{"formula": "H interstitial in 4:2:3 (In:Ga:Zn) amorphous In-Ga-Zn oxide", "case": "EF = E_CBM, μ = ½E(H2)", "xc": "HSE06 (relaxed in HSE06)", "remark": "a learned potential made the glass; not checked against measurements; some of its traps are shallow in r2SCAN, and may ionise in a larger cell", "standard deviation of the formation energy over sites, charge state -1 [eV]": 0.43}
{"formula": "m-hafnium oxide", "case": "nearest-neighbor H(i)–H(i) pair, q = 0", "xc": "DFT-r2SCAN", "q_Bader(O) for one atom 3.0 Å from the defect center [e]": -1.36, "q_Bader(Hf) for one atom 3.0 Å from the defect center [e]": 2.64, "q_Bader(O) for one atom 3.1 Å from the defect center [e]": -1.36, "Hf Bader charge (mean of 2 atoms, 3.2 Å from defect centre) [e]": 2.65, "q_Bader(Hf) for one atom 3.6 Å from the defect center [e]": 2.64, "q_Bader(Hf) for one atom 4.3 Å from the defect center [e]": 2.65}
{"formula": "ZrO2:Ga (Pca2₁, 12.5% cation-site substitution, 3.12% of O sites vacant for charge balance)", "case": "(001) film, 0% biaxial strain, Zr28Ga4O62 SQS cell, single domain, axis 1 = long axis, axis 3 ∥ P (fluorite reference)", "xc": "DFT-r2SCAN", "remark": "not checked against measurements; the polar phase is strongly distorted", "effective piezoelectric coefficient d33,f of a clamped film along the film normal [pm/V]": -2.83}
{"formula": "titanium carbide (TiC)", "sg": "Fm-3m, no. 225", "case": "vacancy-assisted Si migration, Ti-site substitutional–vacancy pair, vacancy also on the Ti site", "xc": "optB86b-vdW on r2SCAN geometries", "remark": "not checked against measurements", "solute–vacancy binding enthalpy at 0 K (positive when the pair is bound) [eV]": 0.85}
{"formula": "gas-phase ligand exchange Ru(C2H5)Cp(CO)2 + Si2H6 → RuHCp(CO)2 + CH3CH2SiH2SiH3", "xc": "r2SCAN-D4//ωB97X-D3(BJ)", "remark": "not checked against measurements; part of the path wasn't followed, so the barrier may be higher", "activation enthalpy at 298 K relative to the separated reactants on the singlet surface [kJ/mol]": 158.5}
{"formula": "α-cristobalite SiO2(101) slab with single (Q3) silanols at a coverage of 4.9 nm⁻²", "case": "Ta atom (in C10H29N4Ta; bonded to 4 N, and to O of the surface) of reacted Ta(NtBu)(NMe2)3 (turned into C10H29N4Ta (with H2 from the slab, on O)), adsorption density 0.61 nm⁻²", "xc": "r2SCAN+rVV10", "remark": "other products may be lower", "smallest bond length d(Ta–N) [angstrom]": 1.76, "distance from Ta to its farthest bonded N neighbor [angstrom]": 2.27, "distance from adsorbate Ta to the bonded surface O atom [angstrom]": 1.96, "height relative to the topmost heavy atom of the surface before adsorption [angstrom]": 1.9}
{"formula": "the gas-phase dissociation GeCl2(py)⁻ → GeCl(py)⁻ + Cl", "case": "py: pyridine", "xc": "ωB97M-V//ωB97X-D3(BJ)", "remark": "not checked against measurements; spin-contaminated", "energy of dissociation at 0 K [eV]": 4.29}
{"formula": "TiCpCl2 adsorbed on Al-terminated γ-TiAl(110)", "xc": "RPBE//rev-vdW-DF2", "remark": "the same calculation in rev-vdW-DF2 missed its lab check; may include the slab's own magnetism", "formation energy (reference phases: Ti(s), CH4(g), HCl(g), H2(g)) [eV]": 2.55}